First-principles data

low-density a-InGaZnO$_4$ (ρ = 5.24 g/cm³), O atom (bonded to 1 In, 2 Ga and 1 Zn; 3.50 Å from the defect) at an O vacancy holding one H (charge +1; as H on metal; the missing O was bonded to 2 In and 1 Zn; nearest metals In at 2.0 Å, In at 2.1 Å, Zn at 2.2 Å, Zn at 3.1 Å and Ga at 3.2 Å)
functional: DFT-r2SCAN
remark: such values missed their lab check; a learned potential made the glass
C_Q (e²qQ/h) of ¹⁷O: 4.64 MHz
EFG asymmetry parameter η: 0.29